First-principles data

Within r²SCAN, huntite-type YbAl3(BO3)4 (for T = 300 K) is found to have a cubic-to-harmonic force ratio in percent at classical thermal displacements of 12, a percentage contribution of four-phonon processes to the scattering of heat-carrying phonons of 9 and an off-diagonal contribution to lattice thermal conductivity in percent of 12. Within r2SCAN+rVV10, ZnRh2Te4 [Fd-3m, no. 227] (for T = 600 K) is found to have a cubic-to-harmonic force ratio in percent at classical thermal displacements of 24, a percentage contribution of four-phonon processes to the scattering of heat-carrying phonons of 9 and an off-diagonal contribution to lattice thermal conductivity in percent of 5. Within r²SCAN, half-Heusler ScNiBi [F-43m, no. 216] (for T = 600 K) is found to have a cubic-to-harmonic force ratio in percent at classical thermal displacements of 22, a percentage contribution of four-phonon processes to the scattering of heat-carrying phonons of 10 and an off-diagonal contribution to lattice thermal conductivity in percent of 1. Mg2SiSe4 [Pnma, no. 62] (for T = 300 K) was studied in r²SCAN, where its cubic-to-harmonic force ratio in percent at classical thermal displacements equals 18, its percentage contribution of four-phonon processes to the scattering of heat-carrying phonons equals 6 and its off-diagonal contribution to lattice thermal conductivity in percent equals 8. Within r2SCAN+rVV10, Ca3SbP [Pnma] (at 300 K) is found to have a cubic-to-harmonic force ratio in percent at classical thermal displacements of 19, a percentage contribution of four-phonon processes to the scattering of heat-carrying phonons of 15 and an off-diagonal contribution to lattice thermal conductivity in percent of 18. LiAlP2S6 [C2/c, no. 15] (for T = 300 K) was studied in r2SCAN+rVV10, where its cubic-to-harmonic force ratio in percent at classical thermal displacements equals 16, its percentage contribution of four-phonon processes to the scattering of heat-carrying phonons equals 7 and its off-diagonal contribution to lattice thermal conductivity in percent equals 7. Within r2SCAN+U, Ga2CrMoO6 [C2/c] (at 300 K) is found to have a cubic-to-harmonic force ratio in percent at classical thermal displacements of 15, a percentage contribution of four-phonon processes to the scattering of heat-carrying phonons of 3 and an off-diagonal contribution to lattice thermal conductivity in percent of 1. Within r²SCAN, CaTiTeO6 [P312, no. 149] (for T = 300 K) is found to have a cubic-to-harmonic force ratio in percent at classical thermal displacements of 14, a percentage contribution of four-phonon processes to the scattering of heat-carrying phonons of 4 and an off-diagonal contribution to lattice thermal conductivity in percent of 3. BaCrTeO6 [C2, no. 5] (for T = 300 K) was studied in r²SCAN, where its cubic-to-harmonic force ratio in percent at classical thermal displacements equals 14, its percentage contribution of four-phonon processes to the scattering of heat-carrying phonons equals 5 and its off-diagonal contribution to lattice thermal conductivity in percent equals 8. VO2F [Pnma, no. 62] (for T = 600 K) was studied in r2SCAN+rVV10, where its cubic-to-harmonic force ratio in percent at classical thermal displacements equals 22, its percentage contribution of four-phonon processes to the scattering of heat-carrying phonons equals 27 and its off-diagonal contribution to lattice thermal conductivity in percent equals 19. Within r2SCAN+rVV10, Sr3Si2P4 [C2/c, no. 15] (for T = 300 K) is found to have a cubic-to-harmonic force ratio in percent at classical thermal displacements of 18, a percentage contribution of four-phonon processes to the scattering of heat-carrying phonons of 7 and an off-diagonal contribution to lattice thermal conductivity in percent of 4. ZnBeTe2 [Pmn21, no. 31] (for T = 600 K) was studied in r2SCAN+rVV10, where its cubic-to-harmonic force ratio in percent at classical thermal displacements equals 26, its percentage contribution of four-phonon processes to the scattering of heat-carrying phonons equals 17 and its off-diagonal contribution to lattice thermal conductivity in percent equals 1.